DFT results

Formula, Space group, System, Method, Remark, Result
Ta₂W₂Ru, I4/mmm, -, r²SCAN, -, D(E) averaged from about 0.2 eV below to about 0.2 eV above EF 0.679 states/eV per atom; Voigt–Reuss–Hill shear modulus 107.3 GPa; E_VRH 285.1 GPa; second-order elastic constant C11 404.1 GPa; second-order elastic constant C12 246.6 GPa; second-order elastic constant C13 190.2 GPa
AmOI, -, two-dimensional (2D) nanosheet, GGA-PBEsol, without LO-TO splitting, highest optical phonon frequency at Γ 441 cm^-1
Au₃AgSn₃, Cm, +1% biaxial strain in the (100) plane, LDA, -, D(E) averaged from about 0.2 eV below to about 0.2 eV above EF 0.370 states/eV per atom
C₆H₁₄As₄O₄Te₂, P1̄, -, rVV10, -, bulk modulus B0 8 GPa